crystal, symmetry, case, observed, functional, remark, result
TiNiTaCo6Al3, Pmm2, -, -, MACE-MPA-0 (machine-learned potential), -, atomic volume 12.4 Å3/atom
rock-salt hafnium nitride, -, "C_{N}, substituted fraction x = 1/16", -, r2SCAN meta-GGA, doubtful: it includes the strain energy of another functional's geometry, ΔE_sub 1.08 eV
Hf2S (dihafnium sulfide), P63/mmc, "Cl_{S}, substituted fraction x = 1/8", -, PET-OMat-S (machine-learned potential), -, ΔE_sub 1.50 eV
HfZrSiGeO8, I-4m2, -, -, SevenNet-l3i5 (machine-learned potential), -, elastic Debye temperature θ_D 566.6 K
PtSi4, P4/nbm, "(101) slab, film 7.3 angstroms in thickness", -, GGA-PBE, -, surface energy 0.76 J m⁻²
SiH, P-3m1, "sheet, 2 layers", -, r2SCAN+rVV10, -, energy of cleavage 0.17 J m⁻²
MnP-type tungsten phosphide, Pnma, -, "band gap 0 eV (B31, a metal, no gap)", r2SCAN+rVV10, -, calculated bandgap 0.00 eV
ordered Hf1.5Zr1.5N2O3, Cm, "C_{N} (site 4 of 4), substituted fraction x = 1/8", -, GGA-PBE, -, total spin moment m_s of the cell 1 Bohr magnetons; maximum local spin moment 0.371 Bohr magnetons
La3Y3Nb2O14, Pm, -, -, r2SCAN meta-GGA, doubtful, electron band mass 1.51 m_e
SiGeO4, Pnc2, "Ga substituting for Ge, 1 in 4", -, GGA-PBE, -, lattice parameter along the a axis 4.730 Å; b 4.242 Å; c 5.269 Å; average distance from the dopant site to its 6 nearest neighbors 1.969 Å; atomic volume change ΔΩ/Ω_0 1.348 %
ordered SnS1.25Se0.75, Cm, "V_{S}^× (site 2 of 3), 24-atom supercell, referenced to the pure elements", -, SevenNet-0+D3(BJ) (machine-learned potential), -, ΔE_f 1.48 eV
ScLuAl2O6, P-3m1, "N_{O} (site 1 of 3), substituted fraction x = 1/18", -, SevenNet-0 (machine-learned potential), -, ΔE_sub 5.20 eV
ordered Hf0.5Ti0.5NbSi2, R3m, "V_{Si}^× (next to 3 Hf and 3 Ti), 32-atom supercell, referenced to the pure elements", -, PET-MAD-S 1.6 (machine-learned potential), -, ΔE_f 1.77 eV
ordered In0.5Ga0.5Se, P-3m1, -, -, DFT-LDA, doubtful: the gap is so narrow that the bands may be inverted, hole effective mass (harmonic mean over directions) 0.082 m_e
ordered Hf0.5Zr0.5SiO4, I-4m2, -, -, r2SCAN meta-GGA, -, lattice parameter along the a axis 6.603 Å; c 5.980 Å
MgZn7S8, P3m1, -, -, GGA-PBE, -, theoretical density 3.729 g/cm3; mean nearest-neighbour distance 2.363 Å; lattice parameter along the a axis 7.742 Å; c 6.335 Å; average distance from Zn to its 4 nearest neighbors 2.363 Å; average distance from Mg to its 4 nearest neighbors 2.437 Å
TiTaNbMo3, Cmm2, "(010) slab, film 4.5 angstroms in thickness", -, r2SCAN+rVV10, doubtful: it includes the strain energy of another functional's geometry, surface energy 2.82 J m⁻²
tetragonal SrHfO3, I4/mcm, "(100) surface, 8.6 Å film", -, HSE06@PBE, -, E_vac − E_VBM 7.21 eV
ordered Sn0.5Ge0.5Se, Pmn21, "I_{Se} (next to 3 Sn), substituted fraction x = 1/16", -, GGA-PBE, -, calculated maximum bandgap in the neighbourhood of the Fermi energy 0.347 eV; calculated HOMO-LUMO gap 0.000 eV
ordered Hf0.5Ti0.5O2, C2/m, "(100) slab, film 5.0 angstroms in thickness", -, GGA-PBEsol, -, CBM depth below vacuum 3.64 eV
AlIn3Ga2As6, P1, -, -, PET-OMat-S (machine-learned potential), -, incompressibility 54 GPa
chalcopyrite copper indium diselenide, I-42d, "(110) slab, film 8.3 angstroms in thickness", CuInSe2 (I-42d): electron affinity 4.58 eV, GGA-PBE, -, CBM depth below vacuum 4.42 eV
Chevrel-phase Mo6SnS8, -, -, -, GFN1-xTB (tight binding), "doubtful: the average over energy may be far from the value at the Fermi level itself, and can even change the other way", density of states N(E) averaged over approximately E_F ± 0.4 eV 0.577 states/eV per atom
MnFeCo6Pt2Ni6, I-42m, -, -, WC, -, density of states N(E) averaged over approximately E_F ± 0.4 eV 1.275 states/eV per atom; spin polarization P close to the Fermi level -31.43 %; maximum local spin moment 2.645 Bohr magnetons
TiGeSi, C2/c, "(001) slab, film 10.9 angstroms in thickness", -, GGA-PBE, -, density of states N(E) averaged over approximately E_F ± 0.2 eV 0.690 states/eV per atom
AuAgIn, R3m, "(11-20) slab, film 4.7 angstroms in thickness", -, r2SCAN meta-GGA, doubtful: it includes the strain energy of another functional's geometry, surface energy 0.67 J m⁻²
KH, Fm-3m, "(001) surface, 16.8 Å film", -, HSE06 hybrid DFT, "doubtful: the cell, or its vacuum, may be too small for this result", calculated bandgap 3.81 eV
Ga2TeSe, P-3m1, "sheet, 1 layer", -, PBE+D3(BJ), -, mean nearest-neighbour distance 2.513 Å; geometric thickness (center to center of the outermost atoms) 4.911 Å; lattice parameter along the a axis 3.926 Å
GeSiCSn, R3m, "Ga substituting for Ge (3-fold site), 1 in 8", -, PET-MAD-S 1.6 (machine-learned potential), -, ΔE_sub 0.37 eV
Fe3NiAs8, P2/m, -, -, GGA-PBE, -, heat of formation -0.26 eV atom⁻¹
MgTe (magnesium telluride), P6422, "(10-10) slab, film 6.5 angstroms in thickness", -, MS2, -, CBM depth below vacuum 3.23 eV
Cs2PbCdBr5Cl, P4/mmm, -, -, PET-OMat-S (machine-learned potential), -, Voigt–Reuss–Hill shear modulus 9.11 GPa; polycrystalline Young's modulus (Hill) 24.05 GPa; single-crystal elastic constant C11 34.50 GPa; single-crystal elastic constant C12 22.68 GPa; single-crystal elastic constant C13 10.43 GPa; single-crystal elastic constant C33 43.81 GPa